First-principles data

Crystal, Symmetry, Functional, Calculated lowest direct bandgap [eV]
trigonal Li₃GdSb₂, P3̄m1, hybrid DFT (HSE06), 0.57